Calculations on D022 Al3V with DFT-r2SCAN yield an interband ε2 (3 eV) of 23 and an interband ε2 (5 eV) of 22.

With DFT-r2SCAN, we obtain for Cu5SrGe2 in Immm an interband ε2 (3 eV) of 6.9 and an interband ε2 (5 eV) of 7.3.

With DFT-r2SCAN, we obtain for Ga7Pd5Ca in Imm2 an interband ε2 (0.5 eV) of 89, an interband ε2 (0.75 eV) of 72, an interband ε2 (1 eV) of 56, an interband ε2 (1.25 eV) of 38, an interband ε2 (1.5 eV) of 25 and an interband ε2 (2 eV) of 17.

Calculations on Mg2Ra3As4 in C2/m with r²SCAN+rVV10 yield an interband ε2 (0.5 eV) of 0.73, an interband ε2 (0.75 eV) of 0.85, an interband ε2 (1 eV) of 0.80, an interband ε2 (1.25 eV) of 1.0, an interband ε2 (1.5 eV) of 1.5 and an interband ε2 (2 eV) of 2.9.

With DFT-r2SCAN, we obtain for PtV11 in Immm an interband ε2 (3 eV) of 24 and an interband ε2 (5 eV) of 7.9.

Calculations on Y3Rh2IrIn3 in P-62m with DFT-r2SCAN yield an interband ε2 (0.5 eV) of 84, an interband ε2 (0.75 eV) of 68, an interband ε2 (1 eV) of 36, an interband ε2 (1.25 eV) of 29, an interband ε2 (1.5 eV) of 19 and an interband ε2 (2 eV) of 13.

Calculations on PdInSn2 in P21/m with DFT-r2SCAN yield an interband ε2 (3 eV) of 12 and an interband ε2 (5 eV) of 5.5.

With DFT-r2SCAN, we obtain for Nb6GaSb in Pm-3 an interband ε2 (0.5 eV) of 88, an interband ε2 (0.75 eV) of 56, an interband ε2 (1 eV) of 38, an interband ε2 (1.25 eV) of 40, an interband ε2 (1.5 eV) of 36 and an interband ε2 (2 eV) of 26.

With DFT-r2SCAN, we obtain for Cr3W4V in P4/mmm an interband ε2 (3 eV) of 26 and an interband ε2 (5 eV) of 23.

Calculations on SnZnCa2 in Amm2 with DFT-r2SCAN yield an interband ε2 (3 eV) of 9.7 and an interband ε2 (5 eV) of 6.1.

With DFT-r2SCAN, we obtain for GaAu5Sc6 in Cmmm an interband ε2 (3 eV) of 9.4 and an interband ε2 (5 eV) of 8.2.

With DFT-r2SCAN, we obtain for Sn2Ga3RhSc3 in P-62m an interband ε2 (0.5 eV) of 18, an interband ε2 (0.75 eV) of 12, an interband ε2 (1 eV) of 18, an interband ε2 (1.25 eV) of 19, an interband ε2 (1.5 eV) of 23 and an interband ε2 (2 eV) of 21.